Calculated properties

dried a-SiO$_2$ slab with a free OH coverage of 1.4 nm⁻² and strained Si exposed at the surface, C atom (in C2H6N; bonded to 3 H and N; one of 2 alike) of reacted Mo(NMe2)4 (split into C6H18MoN3 (on O) and C2H6N (on Si)), at a coverage of 0.69/nm² / HSE06 ΔSCF on r2SCAN+rVV10 geometries (remark: not checked against measurements; one small patch, and a learned potential made the glass; the surface is metastable, as it has a lower form; other products may be lower) / core-level C 1s binding-energy shift (relative to C bonded to 3 H and N in gaseous Mo(NMe2)4) 0.34 eV
reaction of NbBr$_5$ with HCl to form NbBr$_4$Cl and HBr in the gas phase / ωB97X-D3(BJ) / reaction entropy change ΔS at 298 K and a pressure of 1 bar 7.7 J/(mol K) / ΔZPE of reaction -0.6 kJ/mol
slab model of the orthorhombic Pca21 HfO$_2$ (101) surface (free-standing, 8 cation layers), polar axis along c, 1 O per surface replaced by 2 F each, per 36 Å² cell / one-shot HSE06 on r2SCAN+rVV10 orbitals and geometries (remark: not checked against measurements; it may have no barrier to the lower form; only metastable) / ionization energy shift with respect to the bare film (referenced to the bulk band edge, average of both faces) 1.84 eV
BF$_3$ on clean Si(100)-p(2×2) with buckled dimers, non-dissociative adsorption, θ = 0.85 nm⁻² / r2SCAN+rVV10 (remark: at best metastable, as a reacted form is lower in r2SCAN+rVV10) / total Bader charge summed over the adsorbate atoms, net of nuclear charge -0.33 e / adsorption-induced vacuum level shift 0.64 eV
clean RuAl(110) surface, C atom (bonded to H and 2 C, and to Ru of the surface; one of 2 alike) of intact adsorbed (benzene)(1,3-cyclohexadiene)ruthenium, at a coverage of 1.00/nm² / PBEsol ΔSCF on r2SCAN+rVV10 geometries (remark: not checked against measurements; partly dissociated, with a bond stretched by over 18%; at best metastable, as a reacted form is lower) / core-level C 1s binding-energy shift (relative to C bonded to H, 2 C and Ru in gaseous Ru(C6H6)(chd), 1.41, 1.42 and 2.24 Å from its heavy neighbours, after adding the adsorbate-free surface's work function) -1.24 eV
GaN(0001), with OH on three in four of the top Ga atoms and H2O on the rest, reaction O-H* + SiMe3(NMe2) → O-SiMe3* + HNMe2 (first ligand exchange), 1.05 nm² cell / HSE06-D3(BJ)//r2SCAN+rVV10 (remark: not checked against measurements; the polar slab has an unscreened field) / adsorption energy before reaction, E(adsorbed) − E(separated) -0.66 eV / reaction energy with both reactants and products at infinite separation -0.66 eV / reaction energy excluding product desorption (separated reactants to adsorbed products) -0.97 eV / desorption energy of the gas-phase product 0.32 eV
Mg on the Ni site at the Σ3 (112)[1$\bar{1}$0] symmetric tilt grain boundary of CsCl-type NiAl, solute coverage 1.24 atoms/nm² / RPBE (remark: not checked against measurements) / segregation energy at the most favourable site relative to the corresponding bulk NiAl site, negative if bound -0.43 eV
TiN (space group No. 225), relaxed [111] tensile loading at a fixed hydrostatic pressure of 8 GPa, with the pressurized crystal as the stress and strain reference / DFT-r2SCAN / enthalpy per atom at 1% tensile strain relative to zero strain 1.4 meV atom⁻¹ / enthalpy per atom at 2.5% tensile strain relative to zero strain 8.6 meV atom⁻¹ / enthalpy per atom at 5% tensile strain relative to zero strain 33.4 meV atom⁻¹ / enthalpy per atom at 7.5% tensile strain relative to zero strain 73.5 meV atom⁻¹ / enthalpy per atom at 10% tensile strain relative to zero strain 128.3 meV atom⁻¹ / enthalpy per atom at 12.5% tensile strain relative to zero strain 196.8 meV atom⁻¹
In-Zn-O in the amorphous phase (In:Zn at. ratio 1:3), O atom (bonded to 4 Zn at 1.94 to 2.01 Å), quenched, defect-free, sample ID 3 / DFT-r2SCAN (remark: such values missed their lab check; a learned potential made the glass) / NQCC C_Q for ¹⁷O 1.78 MHz / EFG asymmetry parameter η 0.49
adsorbed HF on the Si$_{0.5}$Ge$_{0.5}$(100)-2×1 surface with singly H-terminated dimers (one H per dimer atom), non-dissociative adsorption, θ = 0.82 nm⁻² / r2SCAN+rVV10 (remark: one random arrangement of the alloy) / minimum nonbonded H(ads)···H(surf) distance 1.76 Å / maximum adsorption-induced F–H bond length change 0.012 Å
reaction (Cp)* → CHCHCHCHCH* on Rh(111) precovered with 3.0 I per nm², slab area 1.01 × 10⁻¹⁴ cm² per cell / harmonic transition-state theory on r2SCAN+rVV10//rev-vdW-DF2 (remark: the same calculation in rev-vdW-DF2 missed its lab check on clean surfaces' barriers; the slab's lower magnetic state isn't used) / log10 k$_f$(200 °C) in s⁻¹ 0.1 / log10 k$_f$(300 °C) in s⁻¹ 2.4 / log10 k$_f$(400 °C) in s⁻¹ 4.0 / log10 of the reverse rate constant in s⁻¹ at 300 °C 5.8
three-pulse thermal ALD process for IrAl with Ir(CH2CHCH2)3 first, AlCl3 second and H2 third on Al- and Ir-co-terminated IrAl(110), doses: 10 Pa for 2 s then 100 Pa for 10 s then 100 Pa for 10 s, with 5 s purges / a mean-field microkinetic model on RPBE//rev-vdW-DF2 (worse than guessing on published processes) (remark: this model missed its lab check; the model has no sink for the precursor's carbon, so any that stays limits growth; no growth of IrAl; that may be false, as this functional puts deposition too far uphill) / net Al growth per cycle at 100 °C 0.00 atoms/nm² / net Ir growth per cycle at 100 °C 0.00 atoms/nm² / net Al growth per cycle at 200 °C 0.00 atoms/nm² / net Ir growth per cycle at 200 °C 0.00 atoms/nm² / net Al growth per cycle at 300 °C 0.00 atoms/nm² / net Ir growth per cycle at 300 °C 0.00 atoms/nm²
gas-phase dissociative electron attachment e⁻ + BH2(NMe2) → BH2 + NMe2⁻ / B2GP-PLYP-D3(BJ)//ωB97X-D3(BJ) (remark: not checked against measurements) / thermochemical threshold E$_{th}$(0 K) 5.14 eV
In-Zn-O in the amorphous phase (In:Zn at. ratio 1:2), O atom (neighbours Zn at 1.99 Å (which has 4 O), Zn at 2.01 Å (4 O), Zn at 2.02 Å (4 O), In at 2.05 Å (5 O); 2.55 Å from the defect) at an O vacancy (charge +1; the missing O was bonded to 2 In and 1 Zn; nearest metals Zn at 1.7 Å, In at 2.1 Å, In at 2.1 Å, Zn at 2.9 Å and Zn at 3.2 Å) / HSE06 on r2SCAN geometries (remark: a learned potential made the glass; this form is never the stable one in HSE06) / N$_s$↑ − N$_s$↓ in the atom's PAW sphere 0.003 electrons / p spin population ρ$_p$ inside the atom's PAW sphere 0.045 electrons
InGaZnO$_4$ in a low-density amorphous state at 5.53 g/cm³, O atom (neighbours Ga at 1.82 Å (which has 4 O), In at 2.16 Å (6 O), In at 2.28 Å (4 O); 2.71 Å from the defect) at interstitial H (charge -1; as H on metal; nearest metals In at 1.7 Å, Ga at 2.9 Å, In at 2.9 Å, Ga at 3.4 Å and Ga at 3.5 Å) / HSE06 on r2SCAN geometries (remark: such values missed their lab check; a learned potential made the glass; usually not the lowest form at this charge; includes a lasting rearrangement of the glass) / NQCC C_Q for ¹⁷O 5.83 MHz / EFG asymmetry parameter η 0.56
one Nb atom on a perfect, vacancy-free 1T-HfS$_2$ ML sheet (freestanding), transition-state structure for through-plane migration across the sheet / r2SCAN+rVV10 / absolute out-of-plane displacement from the sheet mid-plane 0.35 Å / Bader partial charge of niobium 1.23 e / atomic moment of niobium by Hirshfeld analysis 0.64 μ_B / net magnetic moment (spin) 1 μ_B / nearest-neighbour Nb–S distance 2.36 Å / nearest-neighbour Nb–Hf distance 2.69 Å